DFT results

With r2SCAN+rVV10, we obtain for orthorhombic Lu₄Ni₄Pb₃ (space group Immm, #71) an E_f of -0.45 eV atom⁻¹.

Calculations on SrPdN (space group P42/mmc) with DFT-PBEsol yield an E_f of -0.58 eV atom⁻¹.

Calculations on hexagonal LiZn₃ (space group P6₃/mmc, #194) with DFT-r2SCAN yield an E_f of -0.16 eV atom⁻¹.

With DFT-r2SCAN, we obtain for Ca2MgN2 (space group Pbcn) an E_f of -0.93 eV atom⁻¹.

Calculations on orthorhombic IrPS (space group Pmn2₁, #31) with DFT-r2SCAN yield an E_f of -0.84 eV atom⁻¹.

Calculations on cubic Li₂ScIn (space group Fm-3m, #225) with r2SCAN+rVV10 yield an E_f of -0.32 eV atom⁻¹.

With DFT-HSE06, we obtain for Be3PdS4 (space group P42/mmc) an E_f of -1.03 eV atom⁻¹.

Calculations on V2O5 (space group Pmc21) with DFT-r2SCAN yield an E_f of -2.46 eV atom⁻¹. In the lab, V2O5 (Pmmn) shows a formation enthalpy of -1550.2 kJ/mol (298 K).

Calculations on tetragonal Zn₅Se₄I₂ (space group P-4m2, #115) with optB86b-vdW yield an E_f of -0.65 eV atom⁻¹.

With DFT-HSE06, we obtain for GaAl2N3 (space group Cmc21) an E_f of -1.19 eV atom⁻¹.

Calculations on orthorhombic BaPtTe₂ (space group Cmcm, #63) with optB86b-vdW yield an E_f of -0.90 eV atom⁻¹.

With r2SCAN+rVV10, we obtain for rhombohedral MnCrTe₂Cl (space group R3m, #160) an E_f of -0.77 eV atom⁻¹.

Calculations on cubic SrGa₂O₄ (space group Fd-3m, #227) with DFT-HSE06 yield an E_f of -2.09 eV atom⁻¹.

Calculations on cubic Ta₂CrOs (space group Fm-3m, #225) with DFT-r2SCAN yield an E_f of -0.31 eV atom⁻¹.

With DFT-r2SCAN, we obtain for BaSr2TiO5 (space group Immm) an E_f of -3.21 eV atom⁻¹.

With DFT-r2SCAN, we obtain for Tl2PbSb (space group P4/nmm) an E_f of -0.01 eV atom⁻¹.